Crystal	Symmetry	System	Functional	Result
Bi2S3 (bismuth sulfide)	R-3m	+0.75% equibiaxial strain in (0001)	r2SCAN+D3(BJ)	E_strain 0.864 meV atom⁻¹; mean biaxial stress (tension positive) 0.748 GPa
SnSe2 (tin diselenide)	-	2D sheet, +1.2% in-plane biaxial strain	revPBE	E_strain 2.425 meV atom⁻¹; mean in-plane stress (σxx + σyy)/2 (negative in compression) 0.799 N/m